First-principles data

Q: What does PET-OMat-S (machine-learned potential) give for Ga2AuBa in R-3m?
A: The ΔHf is -0.50 eV/atom.

Task: estimate the PET-OMAD-S (machine-learned potential) result for Cd6Sn2TeSSe6 in Amm2.
Answer: ΔHf -0.44 eV/atom

Task: estimate the rev-vdW-DF2 result for RhSb3Se8 in R-3m.
Answer: ΔHf -0.24 eV/atom

Task: estimate the MACE-MPA-0 (machine-learned potential) result for a sheet of La2GeI2 in R-3m (1 layer) (remark: doubtful: it includes the strain energy of another functional's geometry).
Answer: ΔHf -1.40 eV/atom

Task: estimate the HSE06 result for Hf2S in P6_3/mmc (remark: doubtful: it includes the strain energy of another functional's geometry).
Answer: ΔHf -1.17 eV/atom

Q: What does PBEsol+D3 give for MgCaTeSO8 in P3m1?
A: The ΔHf is -1.85 eV/atom.

Task: estimate the LDA result for V3TeSe in Cmcm (remark: doubtful: it includes the strain energy of another functional's geometry).
Answer: ΔHf -0.38 eV/atom

Q: What does TM give for AgTiZr in P4/nmm (remark: doubtful: it includes the strain energy of another functional's geometry)?
A: The ΔHf is -0.05 eV/atom.